crystal	space group	system	theory	electronic DOS in a window of about ±0.4 eV centered on the Fermi energy [states/eV per atom]
ScTaH2	Pmmm	point defect Bi_Sc, biaxial ε∥ = -0.75% on (001) ≡ {001}_tet, 25% Bi	PBEsol	0.464
Hf2ZrC3	Immm	point defect N_C (site 2 of 2), 1 of 15 replaced	PBE	0.143